Computed values

AgNO3 (space group No. 161)
functional: DFT (r2SCAN)
density: 4.49 g/cm³
energy above competing phases: -64 meV/atom
cohesive energy: 3.53 eV/atom
lab value: AgNO3 (orthorhombic, Pbca): density = 4352 kg/m³ (293 K)